DFT results

Within GGA-PBEsol, Li3MoO3F3 (R3) (under an applied pressure of 6 GPa) is found to have a softest optical mode frequency at q = 0 (negative if unstable) of 177.6 1/cm, a relative permittivity ε_r (electronic contribution, averaged over directions) of 3.134, a n_avg (long-wavelength limit, mean over directions) of 1.770 and a linear birefringence (e-ray index minus o-ray index) of -0.149.
RhPdZnAl (P4mm) was studied in SOGGA, where its softest optical mode frequency at q = 0 (negative if unstable) equals 131.8 1/cm.